A pair made of As incorporated on the N sublattice and Be incorporated on the Ga sublattice in GaN (charge 0, spin 1/2, about Cs symmetry, nucleus: Ga with 3 N at 1.92 to 1.93 Å and 1 As at 2.30 Å, 2.3 Å from the atom with the most spin) was studied in DD-PBE0 on HSE06 geometries, where its quadrupole coupling eQVzz/h of ⁶⁹Ga equals 14.3 MHz and its net spin on the atom (in its Voronoi cell) equals 0.016 electrons.

As on Ga's site in beta-Ga2O3 [C2/m] (charge +1, spin 1/2, on the Ga site with 4 O at a mean 1.84 Å, about Cs symmetry, nucleus: Ga with 6 O at 1.91 to 2.10 Å, 3.52 Å from the atom with the most spin, mean of 2 alike) was studied in HSE06 hybrid DFT (remark: this charge is never the stable one), where its quadrupole coupling eQVzz/h of ⁶⁹Ga equals 12.3 MHz, its field-gradient asymmetry η equals 0.76, its net spin on the atom (in its Voronoi cell) equals 0.004 electrons, its net s spin on the atom (in its PAW sphere) equals 0.001 electrons, its net p spin on the atom (in its PAW sphere) equals 0.001 electrons and its net d spin on the atom (in its PAW sphere) equals 0.002 electrons.